Computed values

HfPdAu2 intermetallic (Pmmn) by r2SCAN meta-GGA -> modulus of rigidity 54 GPa, Young's modulus (Y) 146 GPa
Ge(TeO3)2 (P2_1/c) by the study of doping limits (r2SCAN, against HSE06's band edges) -> n-type dopability limit below the conduction-band minimum (CBM) 1.09 eV, p-type doping limit above the VBM 1.84 eV